Simulation summary

compound, symmetry, case, functional, remark, result
BaV2O6, C2/m, "neutral O vacancy (site 3 of 3), 27-atom cell", r2SCAN meta-GGA, -, net spin magnetic moment per cell 1.999 μ_B; maximum atom-resolved spin moment 1.400 μ_B
Cd2 Hg4 Se3 Te3, Cm, "neutral Te monovacancy (next to 1 Cd and 3 Hg), 36-atom cell, from the pure elements", r2SCAN+D3(BJ), doubtful: it includes the strain energy of another functional's geometry, ΔEf 1.7 eV
Al2 Cu1 Ni2 Ti1, Amm2, "neutral Cu-on-Ti antisite defect, 24-atom cell", r2SCAN+rVV10, -, D(E) averaged from about 0.4 eV below to about 0.4 eV above EF 0.568 states/eV per atom
Hf1 Ir4 Sb4 Zr3, P-42m, -, r2SCAN meta-GGA, -, volume 22 Å³ per atom
B6 Nb1 Sc2, P6/mmm, "substitutional C impurity at the B site, 16.7% C", HSE06 hybrid DFT, "doubtful: the average over energy may be far from the value at the Fermi level itself, and can even change the other way", D(E) averaged from about 0.4 eV below to about 0.4 eV above EF 0.099 states/eV per atom
ordered MgS0.8Te0.2, I4/m, -, PET-OMAD-S (machine-learned potential), -, polycrystalline shear modulus in the Voigt-Reuss-Hill approximation 44.27 GPa; Young's modulus (Voigt–Reuss–Hill average) 108.3 GPa; elastic stiffness c11 127.0 GPa; elastic stiffness c12 37.16 GPa; elastic stiffness c13 33.40 GPa; elastic stiffness c33 124.2 GPa
Bi3 O2 Sb1 Sr8, Amm2, -, MS-PBEl, -, directional harmonic mean hole mass ⟨1/mh*⟩⁻¹ 0.241 mₑ
Ag4CuZn5, P4/mmm, "(110) surface, 8.4 Å film", vdW-DF3-opt2, -, electron work function 4.7 eV